DFT results

Task: estimate the r²SCAN+D4 result for the (11-20) surface of BiGeSe2I [P63mc].
Answer: E_surf 0.31 J/m2

Q: What does r2SCAN give for the (001) facet of Na7EuBe8SiO4(AsO4)7 [C2] (remark: perhaps lowered by a distortion)?
A: The E_surf is 1.09 J/m2.

Q: What does r2SCAN give for the (02-21) facet of Na7Bi2Nb5O21 [R3]?
A: The E_surf is 1.09 J/m2.

Task: estimate the r²SCAN+rVV10 result for the (110) facet of KPb12MoS14 [P1].
Answer: E_surf 0.46 J/m2

Q: What does r²SCAN+rVV10 give for the (010) facet of ZnBe2SeS2 [Cmc21]?
A: The E_surf is 0.68 J/m2.

Q: What does r2SCAN give for the (10-10) facet of Au2Zn [P-3m1]?
A: The E_surf is 0.84 J/m2.

Q: What does r²SCAN+rVV10 give for the (211) facet of K4AgBiSe [Imma] (remark: perhaps lowered by a distortion)?
A: The E_surf is 0.37 J/m2.

Q: What does r2SCAN give for the (11-20) facet of NaLu6Pt7 [R-3]?
A: The E_surf is 1.17 J/m2.

Q: What does r²SCAN+rVV10 give for the (20-1) facet of Rb4NaVWO4F8 [Cm]?
A: The E_surf is 0.33 J/m2.

Q: What does r²SCAN+rVV10 give for the (211) facet of Cs2CaO2 [Ibam]?
A: The E_surf is 0.46 J/m2.

Task: estimate the r2SCAN result for the (100) facet of Ni3Ru2Al6 [Immm] (NM calculation).
Answer: E_surf 2.01 J/m2

Task: estimate the r²SCAN+rVV10 result for the (11-1) surface of Ag2MgSnO4 [C2/c].
Answer: E_surf 1.12 J/m2

Task: estimate the r2SCAN result for the (100) facet of CoCu4Ge [P21/m].
Answer: E_surf 1.33 J/m2

Task: estimate the r2SCAN result for the (130) facet of V3NiO [Cmcm].
Answer: E_surf 1.71 J/m2

Q: What does r²SCAN+rVV10 give for the (101) surface of Pd3Pb3Bi4 [I4/m]?
A: The E_surf is 0.69 J/m2.

Task: estimate the r²SCAN+rVV10 result for the (111) facet of Nb3I7 [Cmce].
Answer: E_surf 0.18 J/m2